DFT results

Formula  Space group  Theory  Remark  Formation enthalpy [eV per atom]  expt.
AlBa2BiO6  Fm-3m, cubic  DFT-HSE06  -  -2.24  -
AlNb3SnV3  R3, rhombohedral  OFR2  -  -0.13  -
BeOsSn  I4mm, tetragonal  LAK  -  0.10  -
ordered Mg0.4Zn0.6Te  R3m, rhombohedral  r2SCAN+D3(BJ)  doubtful: it includes the strain energy of another functional's geometry  -0.71  -
HfNbNiSi3  Amm2, orthorhombic  DFT (LDA)  -  -0.54  -
BaSrMgB2O6  Cm  vdW-DF-C09  doubtful: it includes the strain energy of another functional's geometry  -3.05  -
AlAsPTl  P-4m2, tetragonal  PET-MAD-S 1.6 (machine-learned potential)  -  -0.25  -
Ge4PbSi3  P3m1, trigonal  PBEsol+SOC  doubtful: it includes the strain energy of another functional's geometry  0.18  -
Mg2SiO4  Fddd  DFT-PBEsol  -  -2.80  Mg2SiO4 (forsterite, Pnma): formation enthalpy -2178 kJ/mol (298 K)
ordered SnPtS2Te0.5Se1.5  Cm, monoclinic  rev-vdW-DF2  doubtful: it includes the strain energy of another functional's geometry  -0.38  -
ordered LaPtSb0.25P0.75  Imm2, orthorhombic  DFT-HSE06  -  -1.53  -
Au2SnZn  Pm, monoclinic  DFT-PBEsol  -  -0.12  -
Pt3Cu2  R-3m  r2SCAN+D3(BJ)  -  -0.14  -
BaGeSiZn2  I4mm, tetragonal  DFT-r2SCAN  -  -0.39  -
Al6CoNi3Ti2  I4mm, tetragonal  MACE-MPA-0 (machine-learned potential)  -  -0.57  -
CdHg2Mg3S6  C2/m, monoclinic  DFT-r2SCAN  doubtful: it includes the strain energy of another functional's geometry  -0.93  -